First-principles data

According to RPBE//r²SCAN+rVV10, the etch step (*Si)2Si(OH)2 + H2O(g) + NH3(g) → (*Si)Si(OH)3 + *SiH + NH3(g) (H2O breaking the Si-Si back bond, with NH3 as the proton's relay; once the site has reacted with 1 H2O) on Si(100)-(2×1):H with one H on each dimer atom (surface area of 1.18 nm² per cell) (remark: not checked against measurements) has an E_coads of both molecules before reaction (negative if bound) of -0.44 eV, a reaction energy at infinite separation of both reactants and products of -0.24 eV, an E_rxn at the best site found, isolated reactants to isolated products of -0.30 eV, a reaction energy with products still adsorbed, relative to the separated reactants of -0.48 eV and a reaction energy of the product desorption step of 0.24 eV.
According to HSE06-D3(BJ)//r²SCAN+rVV10, the etch step (*O)3TiF + HF(g) + H2O(g) → (*O)2TiF2···*OH + H2O(g) (HF adding across the Ti-O back bond, with H2O as the proton's relay; Ti in place of the reacting Si atom) on α-cristobalite SiO2(101) with 4.9 single silanols per nm² (1.63 nm² cell) (remark: not checked against measurements; a lower adsorbed state, with the proton already passed, may exist) has an E_coads (both molecules before reaction, negative when bound) of -1.42 eV.
According to RPBE//r²SCAN+rVV10, the etch step (*N)2(*NH)Si(OCH3) + HF(g) + H2O(g) → (*N)2SiF(OCH3)···*NH2 + H2O(g) (HF adding across the Si-N back bond (to *NH), with H2O as the proton's relay) on β-Si₃N₄(0001) slab capped with 6.0 NH₂/nm² and 6.0 NH/nm² (simulation cell of 1.50 nm²) (remark: not checked against measurements) has an E_coads (both molecules before reaction, negative when bound) of -0.63 eV, an energy of reaction for infinitely separated reactants and products of 0.78 eV, a relative energy of the adsorbed product state (separated reactants = 0) of 0.64 eV and an energy required to desorb the volatile reaction product of 0.14 eV.
According to HSE06-D3(BJ)//r²SCAN+rVV10 with a CCSD(T) cluster correction, the etch step (*Ge)3GeH + H2O(g) + NH3(g) → (*Ge)3Ge(OH) + H2(g) + NH3(g) (H2O replacing H, with NH3 as the proton's relay) on Ge(111), with one H on each top Ge atom (1.25 nm² cell) (remark: not checked against measurements) has an E_coads (both molecules before reaction, negative when bound) of -0.49 eV, an energy of reaction for infinitely separated reactants and products of 0.06 eV, a relative energy of the adsorbed product state (separated reactants = 0) of -0.22 eV and a product desorption energy (total for both gas molecules) of 0.28 eV.
At the r²SCAN+rVV10 level, the etch step *AlF + *NH + HF(g) + HF(g) → *AlF-F + *NH-H + HF(g) (HF splitting its H-F bond over AlF and NH, with a second HF as the proton's relay) on AlN(101̄0) surface passivated with one fluorine atom on every top-layer aluminum and one hydrogen atom on every top-layer nitrogen (simulation cell of 0.93 nm²) (remark: not checked against measurements) shows an E_coads (both molecules before reaction, negative when bound) of -1.11 eV, an energy of reaction for infinitely separated reactants and products of 1.19 eV, a ΔEr for the most favorable site identified (isolated reactants → isolated products) of 0.85 eV and a relative energy of the adsorbed product state (separated reactants = 0) of 0.54 eV.
According to RPBE//r²SCAN+rVV10, the etch step *HfF5 + *O + HF(g) + HF(g) → *HfF5-F + *O-H + HF(g) (HF splitting its H-F bond over HfF5 and O, with a second HF as the proton's relay) on fluorinated m-HfO₂(1̄11) with 18.3 F/nm² (surface area of 1.31 nm² per cell) (remark: not checked against measurements; the surface is metastable, as it has a lower form) has an E_coads of both molecules before reaction (negative if bound) of -0.05 eV.
At the r²SCAN+rVV10 level, the etch step (*NH)2(*O)SiF + HF(g) + H2O(g) → (*NH)2SiF2 + *OH + H2O(g) (HF breaking the Si-O back bond, with H2O as the proton's relay) on NH₂/OH/NH-terminated a-Si₂N₂O (1.7, 3.4 and 3.4 groups/nm², respectively) (Si site with initial bond lengths Si–F 1.59 Å, Si–O 1.64 Å, Si–N 1.69 and 1.71 Å, 1.64 Å bond cleaved, 1.18 nm² cell) (remark: not checked against measurements; one patch of a glass that a learned potential made; one site of one small amorphous model; the surface is metastable, as it has a lower form) shows an E_coads (both molecules before reaction, negative when bound) of -1.29 eV.
At the HSE06-D3(BJ)//r²SCAN+rVV10 level, the etch step *Sr + *OH + HF(g) + H2O(g) → *Sr-F + H2O(g) + H2O(g) (HF turning OH into H2O, with H2O as the proton's relay, with its F going to Sr) on hydroxylated tetragonal SrTiO3(001), SrO-ended, with 3.3 OH that bridge two Sr and 3.3 lattice OH per nm² (surface area of 1.21 nm² per cell) (remark: not checked against measurements; the surface is metastable, as it has a lower form) shows an E_coads of both molecules before reaction (negative if bound) of -1.54 eV, a reaction energy at infinite separation of both reactants and products of -0.75 eV, a reaction energy with products still adsorbed, relative to the separated reactants of -2.32 eV and a ΔE_des for both gaseous products of 1.57 eV.
At the rev-vdW-DF2//r²SCAN+rVV10 level, the etch step *InF4 + *O + HF(g) + HF(g) → *InF4-F + *O-H + HF(g) (HF splitting its H-F bond over InF4 and O, with a second HF as the proton's relay) on fluorinated bixbyite In2O3(111), with 10.1 F per nm² (1.78 nm² cell) (remark: not checked against measurements; other bonds change too; the surface has many forms, and lower ones may exist) shows an E_coads of both molecules before reaction (negative if bound) of -1.69 eV.
At the HSE06-D3(BJ)//r²SCAN+rVV10 level, the etch step (*C)3SiH + H2O(g) + H2O(g) → (*C)3Si(OH) + H2(g) + H2O(g) (H2O replacing H, with a second H2O as the proton's relay) on 4H-SiC(0001) with a monolayer of H (one on each outermost Si atom) (simulation cell of 0.98 nm²) (remark: not checked against measurements; on the hexagonally stacked one of this polytype's two terraces) shows an E_coads (both molecules before reaction, negative when bound) of -0.47 eV, an energy of reaction for infinitely separated reactants and products of -0.81 eV, a relative energy of the adsorbed product state (separated reactants = 0) of -1.14 eV and a product desorption energy (total for both gas molecules) of 0.33 eV.
At the rev-vdW-DF2//r²SCAN+rVV10 level, the etch step (*Ge)(*GeH)(*Si)Si(OH) + H2O(g) + H2O(g) → (*GeH)(*Si)Si(OH)2 + *GeH + H2O(g) (H2O breaking the Si-Ge back bond, with a second H2O as the proton's relay) on (OH + H)/Si₀.₅Ge₀.₅(100) (one Si–OH and one Ge–H per dimer, alternate sides of the row) (target Si bound before the step to O at 1.66 Å, another Si at 2.36 Å and two Ge neighbours at 2.39 and 2.47 Å, 2.39 Å bond severed, in-plane cell area 1.22 nm²) (remark: not checked against measurements; one random arrangement of the alloy) shows an E_coads (both molecules before reaction, negative when bound) of -1.29 eV, an energy of reaction for infinitely separated reactants and products of -0.20 eV, a ΔEr for the most favorable site identified (isolated reactants → isolated products) of -0.28 eV, a relative energy of the adsorbed product state (separated reactants = 0) of -0.85 eV and an energy required to desorb the volatile reaction product of 0.64 eV.
At the RPBE//r²SCAN+rVV10 level, the etch step *TiCl + *O + HF(g) + HF(g) → *TiCl-F + *O-H + HF(g) (HF splitting its H-F bond over TiCl and O, with a second HF as the proton's relay) on chlorinated rutile TiO₂(110) surface with 2.6 terminal and 2.6 bridging Cl atoms per nm² (surface area of 1.15 nm² per cell) (remark: not checked against measurements; includes the strain of a crowded layer; sensitive to the slab's thickness) shows an E_coads of both molecules before reaction (negative if bound) of -0.36 eV.
According to r²SCAN+rVV10, the etch step *Al + *OH + HF(g) + HF(g) → *Al-F + HF(g) + H2O(g) (HF turning OH into H2O, with a second HF as the proton's relay) on amorphous Al₂O₃ with an OH coverage of 7.2 nm⁻² (surface area of 1.11 nm² per cell) (remark: not checked against measurements; one patch of a glass that a learned potential made; other bonds change too; the surface is metastable, as it has a lower form) has an E_coads of both molecules before reaction (negative if bound) of -1.72 eV.